Formula & Space group & Case & Theory & Remark & Result \\
\hline
CoAg2GeSe4 & Pmn2_1 & up-up-down-down magnetic structure & GGA-PBEsol & - & mean nearest-neighbour (NN) spacing 2.393 Å \\
Ga5In2PSb6 & R3m & under uniaxial strain of +1.2% in the [0001] direction & GGA-PBEsol & - & atomic volume 29 A^3/atom \\
Ge6SiC & P3m1 & (0001) in-plane biaxial strain of -1.2% & r²SCAN & - & ε⊥ (normal to the (0001) plane) 0.375 % \\
Co7Pt3Fe2 & C2/m & - & r²SCAN & - & heat of formation -0.2 eV atom⁻¹ \\
F & I4/m & - & vdW-DF-cx & doubtful & effective mass of electrons 4.09 m0 \\
Co3Rh2 & I4/mmm & - & GGA-PBEsol & - & magnetic moment 1.0 Bohr magnetons per atom \\
MgB2O4 & I4/m & - & r2SCAN+D3(BJ) & - & atomic volume 9 A^3/atom \\
Sr5Ge3O8 & I4mm & - & r²SCAN & - & mh* (harmonic average over directions) 1.038 m0; median optical excitation energy 6.213 eV \\
GaAgCl3Br & P1 & - & r²SCAN & - & G_Hill 2.77 GPa; Young's modulus E in the Hill approximation 7.48 GPa; VRH Poisson's ratio 0.352; longitudinal wave velocity of the polycrystalline aggregate 1.895 km s⁻¹; speed of sound (shear waves, polycrystal) 0.905 km s⁻¹ \\
AlMoCo7Ta3 & P3m1 & - & PET-OMat-S (machine-learned potential) & - & atomic volume 13 A^3/atom \\
TcPdO4 & P21/c & +3% biaxial strain in the (001) plane, other dimensions held & GGA-PBEsol & - & D(E) averaged from about 0.4 eV below to about 0.4 eV above EF 0.596 states/eV per atom; average in-plane stress (σxx + σyy)/2 (tensile > 0) 9.443 GPa \\
TaKO2 & P6_3/mmc & - & r²SCAN & - & calculated minimum direct band gap 1.512 eV \\
CaCd & Pnma & - & GGA-PBEsol & - & bulk modulus 32 GPa \\
Hf3TiO8 & R-3m & at 4 GPa & r²SCAN & - & mh* (harmonic average over directions) 0.736 m0 \\
vacancy-ordered double perovskite Rb2SeBr6 & Fm-3m & -1.2% uniaxial strain along [111] & DFT-LDA & doubtful & mh* (harmonic average over directions) 1.126 m0 \\
Co5Pd2 & C2/m & - & GGA-PBEsol & - & crystal density 10.27 g/cm^3; mean nearest-neighbour (NN) spacing 2.504 Å; unit cell dimension a 8.082 Å; cell parameter along the b axis 3.592 Å; c lattice constant 5.722 Å; ∠(a, c) of the conventional cell 98.81 ° \\